Calculated properties

With r²SCAN, we obtain for Ni2MnGe (Cmcm) a product of resistivity and electron mean free path along the least favourable axis of 22.3 ×10⁻¹⁶ Ω m² and a spin polarisation of the current of 53 %.

With r²SCAN, we obtain for RuPtGa2 (P4/mmm) a ruthenium 4d density of states at the Fermi energy per eV per ruthenium atom of 0.27, a platinum 5d density of states at the Fermi energy per eV per platinum atom of 0.23, a gallium 4s density of states at the Fermi energy per eV per gallium atom of 0.053 and a gallium 4p density of states at the Fermi energy per eV per gallium atom of 0.12.

With r²SCAN, we obtain for Sc2Pt2Ga3Ge (Cm) a real part of the relative permittivity at 633 nm of 3.5 and an ε″(633 nm) of 24.

With r²SCAN, we obtain for Y2PdO4 (Pbca) a first-neighbor distance r(Pd–O) of 2.04 Å and a first-neighbor distance r(Y–O) of 2.21 Å.

Calculations on CsNaAg2Se2 (P-3m1) with HSE yield a calculated smallest direct gap of 1.15 eV and a calculated band gap including spin-orbit coupling of 1.12 eV.

Calculations on Ca2BeGe2O7 (P-421m) with r²SCAN yield an average Bader volume of Ca of 12.2 Å³, an average Bader volume of Be of 1.4 Å³, an average Bader volume of Ge of 7.9 Å³ and an average Bader volume of O of 15.1 Å³.

With r²SCAN, we obtain for Na3AlO3 (P21/c) a first-neighbor distance r(Al–O) of 1.72 Å and a first-neighbor distance r(Na–O) of 2.21 Å.

With r²SCAN, we obtain for La2Y2Rh3 (I213) an unscreened free-carrier plasma energy ħω_p of 2.34 eV, a lowest plasmon excitation energy of 10.89 eV, a percentage of solar radiation absorbed by an opaque slab of 44 %, a visible light transmission (VLT) through a 10 nm film of 20 % and an absorptive part ε_2 of the interband dielectric function averaged from 800 to 2500 nm of 36.

With r²SCAN, we obtain for HfNbFeSi2 (C2/m) a Fe-projected spin moment magnitude from a calculation with spin-orbit coupling of 1.22 μB.

Calculations on TlAgSr2I6 (R3) with r2SCAN+rVV10 yield a thallium electric field gradient (V_zz) of 1.31 ×10²¹ V/m², an asymmetry parameter of the electric field gradient at Tl of 0.00, a silver electric field gradient (V_zz) of 0.10 ×10²¹ V/m² and an asymmetry parameter of the electric field gradient at Ag of 0.00.

With r2SCAN+rVV10, we obtain for Tl2Hg2ZrI6 (C2/m) a number of electrons in occupied 5p states per I atom of 5.2 and a barycentre of the filled part of the I 5p band referenced to the valence band edge E_v of -2.37 eV.

Calculations on Ba6BiAs2Cl3 (C2/m) with r2SCAN+rVV10 yield an As NQCC (absolute value) of 26.9 MHz and a highest ν_NQR(As) of 13.5 MHz.

Calculations on MgAg2Au (I-4m2) with r²SCAN yield a number of electrons in occupied 4d states per Ag atom of 9.9, an occupied Ag 4d band centre relative to E_F of -5.06 eV, a number of electrons in occupied 5d states per Au atom of 9.8 and an occupied Au 5d band centre relative to E_F of -4.73 eV.

Calculations on UMoO4 (Cmmm) with r2SCAN+U yield a m(U) of 0.99 μB and a m(Mo) of 1.74 μB.

With HSE, we obtain for MgScInI6 (P312) a calculated VBM–CBM gap of 2.33 eV.

With r2SCAN+rVV10, we obtain for K2MgI4 (P21/m) a number of electrons in occupied 3p states per K atom of 6.0, a barycentre of the filled part of the K 3p band referenced to the valence band edge E_v of -12.74 eV, a number of electrons in occupied 5p states per I atom of 5.7 and a barycentre of the filled part of the I 5p band referenced to the valence band edge E_v of -1.06 eV.

With r²SCAN, we obtain for GeIrO4 (Cmmm) a wavelength at the reflectance minimum of 720 nm and a reflectance at the dip minimum of 8 %.

With r2SCAN+rVV10, we obtain for Ag2NpI8 (C2/m) an electron effective mass at 4° from the a axis of 8.8 mₑ and a m_e* along b of 9.5 mₑ.

With r²SCAN, we obtain for Nb2SiC (P63/mmc) a g(E_F) of 0.30 per eV per atom.

With r²SCAN, we obtain for TmCd3 (Cmcm) an average Bader volume of Tm of 17.8 Å³ and an average Bader volume of Cd of 24.3 Å³.

Calculations on BaPdThTe3 (Cmcm) with r2SCAN+rVV10 yield a formation energy per atom of -1.49 eV/atom.

With r²SCAN, we obtain for MgAg2Zn2 (P4/mbm) a nearest-neighbour Zn–Zn distance of 2.57 Å, a first-neighbor distance r(Ag–Zn) of 2.61 Å and a first-neighbor distance r(Mg–Zn) of 2.92 Å.

Calculations on La2Rh4ZnGa3 (P-4m2) with r²SCAN yield a plasma frequency of 3.37 eV, a √⟨v_F²⟩ of 4.34 ×10⁵ m/s, a bulk resistivity × electron mean free path of 19.8 ×10⁻¹⁶ Ω m², a lowest free-carrier plasma energy of 2.63 eV, a Drude plasma energy (maximum over directions) of 3.69 eV and a ρ × λ (best axis) of 16.6 ×10⁻¹⁶ Ω m².

With r²SCAN, we obtain for Y3Zn (P4/mmm) (remark: metallic, and in good metals electrons carry most of the heat) an electronic part of the thermal conductivity at 300 K derived from the electrical resistivity via the W–F law of 7.7 W/(m·K), a Pugh's ratio B/G of 1.67, a v_l of 4.07 km/s, a shear wave velocity of 2.35 km/s, an average sound velocity of 2.61 km/s, a Debye temperature θ_D of 255 K and a glass limit of κ_lat of 0.53 W/(m·K).

With r2SCAN+U, we obtain for CuMgCoF6 (C2/c) an electron m* at 26° relative to [101] of 4.0 mₑ, an electron m* at 4° relative to [10−1] of 12 mₑ and a m_e* along b of 35 mₑ.

Calculations on BaZn2In2 (I4/mmm) with r²SCAN yield a L* (CIELAB colour) of 80, an a* (CIELAB colour) of 2, a CIELAB yellow-blue coordinate b* of 0.00 and a C* value in CIELAB color space of 2.

Calculations on TiMnGe (P-62m) with r²SCAN yield a relative change in magnetic moment per unit volumetric strain, (dM/M)/(dV/V) of 1.17 and a B of 114 GPa.

Calculations on Na3AsF6 (P21/c) with r²SCAN yield a r2SCAN gap without SOC of 4.99 eV.

With r²SCAN, we obtain for Sc2WRu3 (Cmmm) a number of electrons in occupied 3d states per Sc atom of 1.8, an occupied Sc 3d band centre relative to E_F of -2.53 eV, a number of electrons in occupied 5d states per W atom of 4.7, an occupied W 5d band centre relative to E_F of -3.65 eV, a number of electrons in occupied 4d states per Ru atom of 7.4 and an occupied Ru 4d band centre relative to E_F of -2.83 eV.

Calculations on Hf4C2BiS (P-6m2) with r²SCAN yield a real part of the relative permittivity at 633 nm of -3.7 and an ε″(633 nm) of 17.

Calculations on Rb3PuBr6 (P21/c) with r2SCAN+rVV10 yield a volume magnetization μ_0M of 0.15 T.

Calculations on TaPdAl (I4mm) with r²SCAN yield a number of electrons in occupied 5d states per Ta atom of 4.1, an occupied Ta 5d band centre relative to E_F of -2.36 eV, a number of electrons in occupied 4d states per Pd atom of 9.3, an occupied Pd 4d band centre relative to E_F of -4.08 eV, a number of electrons in occupied 3p states per Al atom of 2.2 and an occupied Al 3p band centre relative to E_F of -4.03 eV.